{"formula": "gas-phase ion-pair formation e⁻ + TiF3(NMe2) → TiF3⁻ + NMe2⁺ (rearranged) + e⁻", "xc": "B2GP-PLYP-D3(BJ)//ωB97X-D3(BJ)", "remark": "not checked against measurements", "minimum energy thermochemically required for the reaction at 0 K [eV]": 8.12}
{"formula": "H-saturated Si(100)-2×1 (two H per dimer, one on each Si)", "case": "reaction Si-H* + In(acac)3 → Si-In(acac)2* + Hacac (ligand exchange on a hydrogen-ended surface), 1.18 nm² cell", "xc": "r2SCAN+rVV10", "remark": "its k-points omit Γ, so the gap may be too wide", "highest occupied level of the slab relative to the vacuum level before the reaction [eV]": -5.26, "slab ε_LUMO referenced to the vacuum level (before reaction) [eV]": -3.56, "ε_HOMO of the product slab relative to the vacuum level after removal of any volatile product [eV]": -4.58, "slab LUMO energy relative to vacuum after the reaction step (any gaseous product removed) [eV]": -2.88}